## Pb7S6Se (R-3), neutral S_Pb (next to 5 S and 1 Se), 28-atom supercell, elemental reference states
BEEF-vdW results
remark: doubtful: it includes the strain energy of another functional's geometry
formation energy: 2.41 eV

## ordered Hf0.5Zr0.5S1.75Se0.25 (Cm), freestanding sheet, 2L
r2SCAN+D3(BJ) results
ionization potential: 6.46 eV

## Ba3ZnN2O (P4/mmm), (1 1 0) surface plane, film thickness 14.4 Å
r2SCAN results
surface energy: 0.41 J/m2

## TaAsTe (Immm), (0 0 1) surface plane, film thickness 12.9 Å
MS0 results
work function: 4.76 eV

## La4CoCl5 (C2/m), neutral Cl_i, 30-atom supercell, elemental reference states
SevenNet-l3i5 (machine-learned potential) results
formation energy: -2.64 eV

## LaScPd2Ga2 (P-3m1), (10-10) surface, 3.8 Å film
PBEsol results
surface energy: 1.61 J/m2

## ordered CdSe0.75Te0.25 (Cm)
LDA results
remark: doubtful: it includes the strain energy of another functional's geometry
formation energy: -0.46 eV/atom

## Ga6AlP2As5 (Cm), Se_P (next to 1 Al and 3 Ga), 1 in every 6 substituted
LDA results
remark: doubtful: it includes the strain energy of another functional's geometry
substitution energy: 0.62 eV

## Nb6Ag3Hg (Amm2)
LDA results
remark: doubtful: it includes the strain energy of another functional's geometry
energy of mixing from Nb3Ag2 and Nb3Hg2 in the I4/mmm structure: -18.61 meV/atom

## Cr2RhN (R3m), (11-20) surface plane, film thickness 8.0 Å
HSE06 results
work function: 4.21 eV

## Mn3Sn, (10-10)-oriented slab, thickness ≈ 9 Å, Pt substituted for the outermost Sn
HSEsol results
density of states within about 0.2 eV of the Fermi level: 0.325 states/eV per atom
spin polarisation near the Fermi level: -22.78 %
largest spin moment on one atom: 4.144 μB

## HfTa3C2 (P-3m1), Sc_Hf, 1 in every 6 substituted
r2SCAN results
lattice constant a: 6.294 Å
lattice constant c: 5.027 Å
mean distance from the doped site to its 3 nearest neighbours: 2.293 Å
change in volume per atom: 0.027 %